DFT results

According to r2SCAN with spin-orbit coupling, chalcopyrite copper indium telluride has a r2SCAN valence-band split-off energy of 0.521 eV, a r2SCAN spin splitting at the valence band maximum of 0.000 meV, a valence-band-edge Rashba constant calculated with r²SCAN of 0.18 eV Å, a conduction-band-edge spin splitting calculated with r²SCAN of 0.000 meV and a CBM Rashba splitting parameter calculated with r²SCAN of 0.25 eV Å.